First-principles data

crystal  space group  case  theory  remark  result
Ge  -  (Fᵢ + Va(Ge)) complex, experimental lattice constants, q = +1  DFT (r2SCAN)  -  Ge Bader charge (mean of 2 atoms, 4.2 Å from defect centre) 0.01 e; Ge Bader charge (mean of 2 atoms, 4.3 Å from defect centre) -0.01 e
rutile GeO₂  -  (Va(O) + Si(Ge)) complex, charge 0, atom: Ge with 5 O at 1.90 to 1.95 Å, 1.7 Å from the defect  DFT (r2SCAN)  the vacancy's electrons may be shared out unevenly  ground-state q_Bader(Ge) 1.98 e; Δq_Bader(Ge) relative to the pristine bulk -0.60 e
monoclinic ZrO2  P21/c  Ge on Zr's site next to a vacancy of O, charge -2, on the O site with 3 Zr at 2.05 to 2.16 Å, atom: Ge with 2 O at 1.96 to 1.98 Å, part of the defect  DFT (r2SCAN)  the vacancy's electrons may be shared out unevenly  ground-state q_Bader(Ge) 0.65 e
GaN  -  (Ge(Ga) + F(N)) complex, charge +1, atom: Ge with 3 N at 1.97 to 1.98 Å, part of the defect  DFT (r2SCAN)  -  ground-state q_Bader(Ge) 1.10 e